First-principles data

monoclinic gallia, Be atom occupying a Ga lattice site (BeGa), tetrahedrally coordinated Ga site, charge state +1 by GGA-PBEsol => on-site IFC of Be (softest axis) 7.1 eV/Å², Be self-force constant in the principal direction of intermediate stiffness 19.5 eV/Å², on-site force constant of Be along the stiffest direction 20.0 eV/Å²